Calculated properties

Crystal	System	Theory	Remark	Result
β-Si3N4(0001) with surface densities of 6.0 nm⁻² for NH2 and 6.0 nm⁻² for NH	band of the symmetric N-H stretch of hydrogen-bonded NH2 bonded to Hf and Si (one mode per cell) at the reacting site before the step N-HfCl3* + N2H4 → N-HfCl2(NHNH2)* + HCl (earlier: HfCl4 binds at N-H and loses Cl as HCl), cell covering 1.5 square nanometres	rev-vdW-DF2	not checked against measurements	IIR per cell (E ⊥ surface) 8.9 km/mol
zinc blende GaN with Sr on 12.5% of the cation sites and Zr on 12.5% of the cation sites	stress-free, one quasi-random Ga36Sr6Zr6N48 cell	DFT (LDA)	not checked against measurements	a 4.635 Å